Computed values

Fd-3m PrMg2(100) on P63mc CdS(10-10)
functional: r2SCAN+rVV10
remark: this method failed a lab check: work of separation
W<sub>sep</sub>: 1.66 J m-2

V<sub>3</sub>Sn(100)/indium(I) iodide (010)
functional: r2SCAN+rVV10
remark: this method failed a lab check: work of separation
W<sub>sep</sub>: 1.38 J m-2

sodium iodide (100)/indium phosphide (110)
functional: r2SCAN+rVV10
W<sub>sep</sub>: 0.227 J m-2
shortest distance across the interface: 2.90 Å
interfacial dipole: -0.593 eV

thorium(111)/thorium monoselenide (100)
functional: r2SCAN+rVV10
W<sub>sep</sub>: 1.60 J m-2
shortest distance across the interface: 3.12 Å
CPD: 0.868 eV

P-3m1 MgBr2(0001) on F-43m GaAs(111)B
functional: r2SCAN+rVV10
W<sub>sep</sub>: 0.199 J m-2
shortest distance across the interface: 2.78 Å
interfacial dipole: -0.827 eV

gallium antimonide (110)/Ba<sub>2</sub>ZrO<sub>4</sub>(001)
functional: r2SCAN+rVV10
W<sub>sep</sub>: 0.501 J m-2
shortest distance across the interface: 1.88 Å
interfacial dipole: 3.03 eV

silver thioarsenate (110)/zinc oxide (10-10)
functional: r2SCAN+rVV10
W<sub>sep</sub>: 0.705 J m-2
shortest distance across the interface: 2.23 Å
interfacial dipole: 0.0235 eV

Sb(0001) on PbF2(111) (fluorite structure)
functional: r2SCAN+rVV10
remark: this method failed a lab check: a work of adhesion's change between two substrates
W<sub>sep</sub>: 0.250 J m-2
min(W<sub>sep</sub>, 2γ_metal): 0.253 J m-2

P4/nmm ZrSiSe(001) on P63/mmc Ru(0001), fit 3
functional: r2SCAN+rVV10
W<sub>sep</sub>: 1.96 J m-2
shortest distance across the interface: 2.42 Å
CPD: -0.176 eV

magnesium diboride (10-11)/yttrium phosphide (100)
functional: r2SCAN+rVV10
W<sub>sep</sub>: 1.57 J m-2
shortest distance across the interface: 2.03 Å
CPD: -0.419 eV

P41212 Ti5Si4(001) on Pm-3m LuPd(100)
functional: r2SCAN+rVV10
W<sub>sep</sub>: 3.26 J m-2
shortest distance across the interface: 2.34 Å
CPD: -0.147 eV

tungsten mononitride (0001)/copper gallium diselenide (103)
functional: r2SCAN+rVV10
remark: this method failed a lab check: work of separation
W<sub>sep</sub>: 2.98 J m-2

nickel oxide (100)/zirconium oxysulfide (100)
functional: r2SCAN+rVV10
W<sub>sep</sub>: 1.79 J m-2
shortest distance across the interface: 2.07 Å
interfacial dipole: -0.0861 eV

calcium monophosphide (10-10)/germanium(110)
functional: r2SCAN+rVV10
W<sub>sep</sub>: 1.67 J m-2
shortest distance across the interface: 2.48 Å
interfacial dipole: -2.24 eV

P-4m2 AlGaAs2(112) [zincblende (110)] on Pm-3m RbCaF3(110)
functional: r2SCAN+rVV10
W<sub>sep</sub>: 1.08 J m-2
shortest distance across the interface: 1.77 Å
interfacial dipole: 1.49 eV

Fm-3m Pd(111) on I4/mmm Mn2Au(110)
functional: r2SCAN+rVV10
W<sub>sep</sub>: 4.27 J m-2
shortest distance across the interface: 2.62 Å
CPD: 0.626 eV

VTc(110)/gold(110)
functional: r2SCAN+rVV10
W<sub>sep</sub>: 3.84 J m-2
shortest distance across the interface: 2.65 Å
CPD: -0.0171 eV

CaMg<sub>2</sub>As<sub>2</sub>(0001)/tetragonal germanium dioxide (100)
functional: r2SCAN+rVV10
W<sub>sep</sub>: 0.829 J m-2
shortest distance across the interface: 1.95 Å
interfacial dipole: -2.35 eV

zinc metasilicate (110)/rubidium oxide (100)
functional: r2SCAN+rVV10
W<sub>sep</sub>: 0.417 J m-2
shortest distance across the interface: 2.75 Å
interfacial dipole: 2.71 eV

LaZn(111)/gold(111)
functional: r2SCAN+rVV10
W<sub>sep</sub>: 2.93 J m-2
shortest distance across the interface: 2.59 Å
CPD: -2.74 eV

P4/nmm BaHI(001) on R-3m AgInO2(01-12)
functional: r2SCAN+rVV10
W<sub>sep</sub>: 0.360 J m-2
shortest distance across the interface: 3.19 Å
interfacial dipole: -0.309 eV

silver(100)/K<sub>2</sub>PtS<sub>2</sub>(011)
functional: r2SCAN+rVV10
remark: this method failed a lab check: work of separation
W<sub>sep</sub>: 0.607 J m-2

tin dioxide (110)/indium germanate (010)
functional: r2SCAN+rVV10
W<sub>sep</sub>: 1.19 J m-2
shortest distance across the interface: 2.03 Å
interfacial dipole: 0.602 eV

ruthenium aluminide (110)/NaInS<sub>2</sub>(10-14), lattice match 2
functional: r2SCAN+rVV10
remark: this method failed a lab check: work of separation
W<sub>sep</sub>: 1.60 J m-2